Computed values

Pb2SnSiP4 (space group #82); PBEsol (remark: doubtful: the gap is so narrow that the bands may be inverted); average electron effective mass: 0.20 m0
Cs2TiCl2Br4 (space group #139); BLYP; average electron effective mass: 1.94 m0
ScAg2BiS4 (space group P2/m); r²SCAN (remark: doubtful); average electron effective mass: 0.24 m0
Ag2FeCuP2O8 (space group #81); HSE06 (remark: doubtful: it relaxed to a cell whose proportions differ from the given one's by over 8%); average electron effective mass: 4.11 m0
GeBi2Te4 (space group #166), +2% isotropic strain within the (10-10) plane; LDA (remark: doubtful); average electron effective mass: 0.14 m0
ZnNbVO6 (space group Cm), +2% uniaxial strain along [100]; LDA (remark: doubtful); average electron effective mass: 2.60 m0
C6H6S6 (space group #14), at 1.5 GPa; r²SCAN; average electron effective mass: 1.40 m0
C6H4N2Se (space group #14), at 1.5 GPa; r2SCAN+rVV10; average electron effective mass: 2.47 m0
Pb5STe4 (space group #166); AK13 (remark: doubtful); average electron effective mass: 0.30 m0
AgCuZnSiSe4 (space group #82); PBEsol (remark: doubtful: the gap is so narrow that the bands may be inverted); average electron effective mass: 0.06 m0
C32H22Br2O2 (space group #2), at 2 GPa; vdW-DF-cx (remark: doubtful); average electron effective mass: 4.42 m0
ZrTiPd2Si2 (space group #160), +2.4% isotropic strain within the (11-20) plane; LDA (remark: doubtful); average electron effective mass: 0.82 m0